Calculated properties

| Crystal | Case | Functional | Remark | Result |
|---|---|---|---|---|
| the aqueous oxidation of the Si-Ge bond of SiH(OH)2-GeH3 (a cluster model of SiGe) by ClO⁻ | 3 further explicit waters, etchant at 1 mol/L, multistep oxidation | LC-ωPBE-D3(BJ)/SMD//B3LYP-D4 | this method missed its lab check | Gibbs free energy of association of the separated reactants into the reactant complex at 25 °C 17.7 kJ mol⁻¹; first transition-state free energy referenced to the reactants at infinite separation (silicon–oxygen bond formation, 25 °C) 38.1 kJ mol⁻¹; G(adduct intermediate) − G(separated reactants) at 25 °C 33.6 kJ mol⁻¹; Gibbs energy of the second transition state relative to the separated reactants, Ge–O forms, Si–Ge breaks and O–Cl breaks, 25 °C 55.4 kJ mol⁻¹; ΔG(separated reactants → product complex) at 25 °C -433.3 kJ mol⁻¹ |
| the aqueous cleavage of the Si-O bond of Si((CH2)3NH2)(OH)2-OSiH3 (a cluster model of a low-k film or a silane's monolayer) by acid hydrolysis with H3O⁺ | 3 further explicit waters, etchant at 1 mol/L, associative path | ωB97M-V/C-PCM//B3LYP-D4 | this method missed its lab check | Gibbs free energy of association of the separated reactants into the reactant complex at 25 °C -42.2 kJ mol⁻¹; G(first intermediate, adduct) − G(separated reactants) at 25 °C 14.0 kJ mol⁻¹; G(INT2, adduct) − G(separated reactants) at 25 °C 59.6 kJ mol⁻¹; ΔG(separated reactants → product complex) at 25 °C -21.1 kJ mol⁻¹ |
| breaking of the Si-N bond of the SiN_x model cluster Si(OH)3-NH2 by the H3PO4/H3O⁺ pair in water | 3 extra explicit H2O, [preassociated etchant] = 1 M, associative mechanism | ωB97M-V/SMD//B3LYP-D4 | this method missed its lab check | Gibbs free energy of association of the separated reactants into the reactant complex at 25 °C -19.3 kJ mol⁻¹; first transition-state free energy referenced to the reactants at infinite separation (silicon–oxygen bond formation, 25 °C) -3.1 kJ mol⁻¹; G(adduct intermediate) − G(separated reactants) at 25 °C -34.0 kJ mol⁻¹; Gibbs free energy ΔG at 25 °C of the second transition state, in which the Si–N bond breaks and H is transferred, referenced to infinitely separated reactants -10.6 kJ mol⁻¹ |
| aqueous Ge–H oxidation of germanium, modeled as a GeH(GeH3)(OH)-H cluster, with H2O2 as the oxidant | 3 extra explicit H2O, [etchant] = 1 M, multistep oxidation pathway | LC-ωPBE-D3(BJ)/SMD//B3LYP-D4 | this method missed its lab check | Gibbs free energy of association of the separated reactants into the reactant complex at 25 °C 24.1 kJ mol⁻¹; ΔG_TS1 vs. isolated reactants (Ge–O bond making plus 2 H transfers, T = 25 °C) 95.8 kJ mol⁻¹; G(adduct intermediate) − G(separated reactants) at 25 °C 94.9 kJ mol⁻¹; Gibbs free energy of TS2 (H–O bond formation, Ge–H and O–O bond cleavage) relative to the separated reactants at 25 °C 176.1 kJ mol⁻¹; ΔG(separated reactants → product complex) at 25 °C -364.4 kJ mol⁻¹ |